r²SCAN shifted to the HSE06 gap predicts that Ti3W2O12 [Pbcn, No. 60] has an onset of direct absorption at 1 per μm of 3.90 eV, a theoretical onset above band gap of 0.18 eV, an onset of direct absorption at 10 per μm of 4.36 eV, a direct absorption at 589 nm of 0.00 per μm and an efficiency of an ideal solar cell 0.5 μm thick by direct absorption of 0.1 %.
r²SCAN+rVV10 shifted to the HSE06 gap predicts that Cs2Zn5(HPO4)6·4H2O [P-1] has an onset of direct absorption at 1 per μm of 7.21 eV, a theoretical onset above band gap of 0.80 eV, an onset of direct absorption at 10 per μm of 8.05 eV, a direct absorption at 589 nm of 0.00 per μm and an efficiency of an ideal solar cell 0.5 μm thick by direct absorption of 0.0 %.
r²SCAN shifted to the HSE06 gap predicts that Rb2PuO2F4 [C2/m] has an onset of direct absorption at 1 per μm of 5.73 eV, a theoretical onset above band gap of 1.78 eV, an onset of direct absorption at 10 per μm of 6.22 eV, a direct absorption at 589 nm of 0.00 per μm and an efficiency of an ideal solar cell 0.5 μm thick by direct absorption of 0.0 %.
r²SCAN shifted to the HSE06 gap gives RbTl(BF4)2 [R-3m, No. 166] an onset of direct absorption at 1 per μm of 7.63 eV, a theoretical onset above band gap of 0.55 eV, an onset of direct absorption at 10 per μm of 7.73 eV, a direct absorption at 589 nm of 0.00 per μm and an efficiency of an ideal solar cell 0.5 μm thick by direct absorption of 0.0 %.
r²SCAN+rVV10 shifted to the HSE06 gap predicts that Rb2PBr5 [I4mm, No. 107] has an onset of direct absorption at 1 per μm of 3.36 eV, a theoretical onset above band gap of 0.30 eV, an onset of direct absorption at 10 per μm of 3.40 eV, a direct absorption at 589 nm of 0.00 per μm and an efficiency of an ideal solar cell 0.5 μm thick by direct absorption of 1.8 %.
r²SCAN shifted to the HSE06 gap + spin-orbit coupling predicts that ordered K0.5Li0.5I0.5Cl0.5 [P3m1, No. 156] has an onset of direct absorption at 1 per μm of 5.33 eV, a theoretical onset above band gap of 0.07 eV, an onset of direct absorption at 10 per μm of 6.22 eV, a direct absorption at 589 nm of 0.00 per μm and an efficiency of an ideal solar cell 0.5 μm thick by direct absorption of 0.0 %.
r²SCAN shifted to the HSE06 gap + spin-orbit coupling gives Al(NH3)2I3 [C2/m] an onset of direct absorption at 1 per μm of 3.54 eV, a theoretical onset above band gap of 0.38 eV, an onset of direct absorption at 10 per μm of 4.82 eV, a direct absorption at 589 nm of 0.00 per μm and an efficiency of an ideal solar cell 0.5 μm thick by direct absorption of 1.1 %.
r²SCAN+U+rVV10 shifted to the HSE06 gap predicts that Zn2CoBr6 [Ibam, No. 72] has an onset of direct absorption at 1 per μm of 4.27 eV, a theoretical onset above band gap of 0.02 eV, an onset of direct absorption at 10 per μm of 4.34 eV, a direct absorption at 589 nm of 0.00 per μm and an efficiency of an ideal solar cell 0.5 μm thick by direct absorption of 0.0 %.
r²SCAN shifted to the HSE06 gap predicts that Ga4SnO8 [C2/m] has an onset of direct absorption at 1 per μm of 4.53 eV, a theoretical onset above band gap of 0.49 eV, an onset of direct absorption at 10 per μm of 5.30 eV, a direct absorption at 589 nm of 0.00 per μm and an efficiency of an ideal solar cell 0.5 μm thick by direct absorption of 0.0 %.
r²SCAN shifted to the HSE06 gap predicts that β-BeCl2 has an onset of direct absorption at 1 per μm of 8.29 eV, a theoretical onset above band gap of 0.47 eV, an onset of direct absorption at 10 per μm of 8.58 eV, a direct absorption at 589 nm of 0.00 per μm and an efficiency of an ideal solar cell 0.5 μm thick by direct absorption of 0.0 %.
r²SCAN+rVV10 shifted to the HSE06 gap gives C8H13ClN4O3 [C2, No. 5] an onset of direct absorption at 1 per μm of 5.92 eV, a theoretical onset above band gap of 0.12 eV, an onset of direct absorption at 10 per μm of 6.04 eV, a direct absorption at 589 nm of 0.00 per μm and an efficiency of an ideal solar cell 0.5 μm thick by direct absorption of 0.0 %.
r²SCAN+rVV10 shifted to the HSE06 gap predicts that Al(NO3)3·6H2O [C2/c, No. 15] has an onset of direct absorption at 1 per μm of 5.76 eV, a theoretical onset above band gap of 0.06 eV, an onset of direct absorption at 10 per μm of 6.84 eV, a direct absorption at 589 nm of 0.00 per μm and an efficiency of an ideal solar cell 0.5 μm thick by direct absorption of 0.0 %.